Simulation summary

| crystal | system | theory | remark | barrier to diffusion (highest point of the easiest path through the glass, relative to the lowest site, median over 5 cells) [eV] | barrier to diffusion with zero-point energy (highest point of the easiest path through the glass, relative to the lowest site, median over 5 cells) [eV] |
|---|---|---|---|---|---|
| amorphous SiBCN with 8 at.% H (Si₂₈B₂₄N₅₄C₈H₁₀ model) | one Xe atom | r2SCAN+rVV10 | not checked against measurements; the glass is a bond-switching model; in some cells counted from a lower form of the glass, or what the saddle joins is unconfirmed, or a structure isn't fully relaxed, or the barrier is only a lower bound for its path, or one of the path's saddles is unconfirmed, so the barrier may be too low | 3.61 | 3.62 |